Compound; Symmetry; Theory; Density [g/cm³]; Energy above competing phases [meV/atom]; Cohesive energy [eV/atom]
CuHg2AlSe4; I-4; r²SCAN+rVV10; 6.75; 7; 3.00